Hf3Zr9Mo3C13F2 (space group P1), far pair by PBEsol → DOS near E$_{F}$ (about ±0.4 eV) 0.264 states/eV per atom
TaVCrC2 (space group R3m), (11-20) surface, 4.5 Å film by PBEsol → DOS near E$_{F}$ (about ±0.2 eV) 0.748 states/eV per atom
Rh3Pt (space group P63/mmc) by r2SCAN+SOC → DOS near E$_{F}$ (about ±0.2 eV) 1.797 states/eV per atom
TaNbMnRu$_{3}$ (space group I4/mmm, no. 139) by MS-PBEl → net magnetization 0.74 μB per atom
Sr3SiO5 (space group I4/mcm), Ba substituting for Sr (8-fold site), 1 in 12 by SevenNet-0 (machine-learned potential) → substitution energy 0.58 eV
CrRh2Sb (space group I4/mmm), Mn substituting for Cr, 1 in 8 by r2SCAN → a 4.109 Å, lattice constant c 7.230 Å, avg. dopant–NN distance (12 neighbors) 2.795 Å, relative variation of the volume per atom 0.107 %
Rb$_{2}$CN$_{2}$ (space group C2/m, no. 12), neutral vacant rubidium site, periodic cell with 35 atoms by optB88-vdW → total spin magnetic moment of the cell 1 μ_B, maximum local spin moment 0.091 μ_B
CaLaNi$_{4}$In$_{2}$ (space group Pmm2, no. 25), neutral vacant lanthanum site, 32-site supercell, all Δμ = 0 relative to the elemental phases by MACE-MPA-0 (machine-learned potential) → formation energy 2.84 eV
MgAg$_{3}$In$_{3}$, (0001) surface slab, thickness ≈ 11 Å, indices referred to the ordered cell by HSE06 (remark: doubtful: this k-mesh is coarse for a metal) → WF 3.89 eV
GaAl$_{6}$P$_{6}$As (space group R3m, no. 160), neutral arsenic antisite on the phosphorus site (site 6 of 6), periodic cell with 42 atoms by HISS → calculated largest spacing between adjacent energy levels near the Fermi level 2.351 eV, calculated energy gap between occupied and unoccupied states 2.351 eV
Na$_{2}$SrSnI$_{6}$ (space group R3, no. 146), mercury replacing sodium (site 2 of 2), 1/6 substitution by HISS → calculated largest spacing between adjacent energy levels near the Fermi level 1.744 eV, calculated energy gap between occupied and unoccupied states 0.855 eV, total spin magnetic moment of the cell 1 μ_B, maximum local spin moment 0.463 μ_B
TiVSi$_{4}$ (space group C2/m, no. 12) by r2SCAN → DOS near E$_{F}$ (about ±0.4 eV) 0.418 states/eV per atom
Rh$_{2}$Cd$_{5}$ (space group Pbam, no. 55) by r2SCAN → a 5.659 Å, b-axis length 10.67 Å, lattice constant c 4.374 Å
Bi$_{2}$OS$_{2}$ (space group C2/m, no. 12) by r2SCAN → ΔE$_{f}$ -0.71 eV atom⁻¹
Ti$_{3}$Ni$_{4}$ (space group R$\bar{3}$, no. 148), tantalum replacing titanium, 1/12 substitution by r2SCAN+SOC → DOS near E$_{F}$ (about ±0.4 eV) 0.778 states/eV per atom
NbMo$_{15}$ (space group Pm$\bar{3}$m, no. 221), neutral niobium antisite on the molybdenum site (site 2 of 4), periodic cell with 32 atoms by r2SCAN+D3(BJ)-ATM → DOS near E$_{F}$ (about ±0.4 eV) 0.524 states/eV per atom
Sr2CoCuP2 (space group P-6m2) by PBEsol+DMFT → maximum dynamically screened moment of a d shell in the paramagnetic state 0.697 μ_B, max. d-shell μ$_{inst}$ 1.495 μ_B
VPd$_{14}$Ga (space group P4/mmm, no. 123), neutral vacant palladium site (site 3 of 5), periodic cell with 32 atoms by vdW-DF-cx → DOS near E$_{F}$ (about ±0.4 eV) 1.181 states/eV per atom, spin polarisation of the electronic states near the Fermi level 12.16 %, total spin magnetic moment of the cell 1.651 μ_B, maximum local spin moment 0.957 μ_B
Sc$_{2}$ZnAl$_{3}$ (space group Pmm2, no. 25) by r2SCAN+rVV10 → DOS near E$_{F}$ (about ±0.4 eV) 0.449 states/eV per atom
In$_{2}$GaAlAs$_{4}$ (space group R3m, no. 160), neutral vacant arsenic site (next to 3 Al and 1 Ga), periodic cell with 32 atoms by r2SCAN → average outward relaxation of the first-neighbor shell around the defect -0.090 Å, maximum host-atom displacement 0.676 Å
K2CdGeSe4 (space group I-42m), (100) surface, 11.9 Å film by HISS → ionization potential (IP) 6.61 eV
Hf$_{3}$S$_{4}$Se$_{2}$ (space group P31m, no. 157), ultrathin sheet, 2 layers thick by vdW-DF3-opt2 (remark: doubtful) → ionization potential (IP) 6.13 eV
Sc$_{6}$RuGa$_{2}$(10$\bar{1}$0) surface (space group P$\bar{6}$2m, no. 189), 19.8 Å slab by r2SCAN → WF 3.31 eV
CaZn$_{3}$Al (space group I4mm, no. 107) by HSE06 → DOS near E$_{F}$ (about ±0.4 eV) 0.362 states/eV per atom
MgHgGePbP$_{4}$ (space group I$\bar{4}$, no. 82) by r2SCAN → Debye temperature (elastic) 275.3 K
RhPdCuIn (space group F$\bar{4}$3m, no. 216), neutral vacant indium site, periodic cell with 32 atoms by PBEsol → DOS near E$_{F}$ (about ±0.4 eV) 0.734 states/eV per atom
BaCF (space group C2/m, no. 12) by r2SCAN → electron effective mass m* 0.89 m_e
AuSe$_{6}$Br$_{2}$ (space group P$\bar{1}$, no. 2), chlorine replacing bromine, 1/6 substitution by r2SCAN (remark: doubtful: it includes the strain energy of another functional's geometry) → substitution energy -0.10 eV
Sr$_{2}$Cu$_{4}$GeP$_{3}$ (space group P$\bar{4}$m2, no. 115), antimony replacing phosphorus (4-fold site), 1/12 substitution by PBEsol → substitution energy 0.44 eV
Cd$_{2}$SeTe(110) surface (space group I$\bar{4}$2d, no. 122), 8.9 Å slab by PBEsol → surface energy σ 0.29 J/m^2
CrSeBr (space group Pmmn, no. 59), ultrathin sheet, 2 layers thick by r2SCAN+rVV10 → energy of cleavage 0.26 J/m^2
Sc$_{3}$In$_{3}$AlN$_{7}$ (space group R3m, no. 160), hafnium replacing scandium (site 1 of 3), 1/9 substitution by HSE06 (remark: doubtful: it includes the strain energy of another functional's geometry) → substitution energy 0.53 eV